* Li₄BeN₂ (R3̄m): HSE06 calculated electronic band gap 3.04 eV